Computed values

V$_3$Mo$_3$B$_4$ (space group C2, No. 5), Zr$_\text{V}$ (12-fold site), 1 out of 9 by DFT (LDA) -> mean density of states in a window of roughly ±0.4 eV centred on E$_F$ 0.453 states/eV per atom